Formula  Case  Method  Remark  Segregation energy relative to a substitutional site in bulk Mo (negative = favorable segregation) [eV]
bcc Mo Σ5 (310)[001] symmetrical tilt grain boundary with Ar impurity  most favorable interstitial site, 1 solute per 0.78 nm² of boundary  DFT-r2SCAN  this method missed its lab check  -0.59